{"compound": "ruthenocene (RuCp2) on the adsorbate-free Mo(110) surface", "system": "non-dissociative adsorption, θ = 0.89 nm⁻²", "method": "r²SCAN+rVV10", "remark": "partly dissociated, with a bond stretched by over 18%", "largest change in Ru-C bond length on adsorption [Å]": 2.529, "largest Δr(C–C) upon adsorption [Å]": 0.117, "largest change in C-H bond length on adsorption [Å]": 0.024}
{"compound": "gas-phase formation of PtBrF5 and HF from PtF6 and HBr by protonolysis", "method": "CCSD(T)//ωB97X-D3(BJ)", "remark": "the same calculation in ωB97M-V missed its lab check on transition metals' reaction enthalpies; strong spin-orbit coupling is left out", "molar reaction enthalpy Δ_rH at T = 298 K [kJ/mol]": -139.4}
{"compound": "amorphous indium gallium zinc oxide with an atomic ratio of In:Ga:Zn = 1:1:4", "system": "Zn atom (bonded to 4 O; 3.94 Å from the defect) at an O vacancy (charge +2; the missing O was bonded to 1 Ga and 2 Zn; nearest metals Zn at 2.1 Å, Zn at 2.3 Å, Ga at 2.9 Å, Zn at 3.1 Å and Zn at 3.2 Å)", "method": "HSE06 on r²SCAN geometries", "remark": "such values missed their lab check; a learned potential made the glass", "⁶⁷Zn quadrupole coupling constant (C_Q) [MHz]": -11.5}
{"compound": "ordered Hf0.5Zr0.5O2", "space_group": "Pc", "system": "yttrium dopant on a hafnium site next to a tungsten dopant on a hafnium site, ordered alloy, lowest-energy configuration for each charge state", "method": "r²SCAN", "remark": "not checked against measurements", "ε(+1/0) − E_v [eV]": 2.65, "pressure derivative of the (+1/0) level position above the valence-band maximum [meV/GPa]": 2, "pressure coefficient of the (+1/0) transition level relative to the conduction band, as depth below the CBM [meV/GPa]": 11}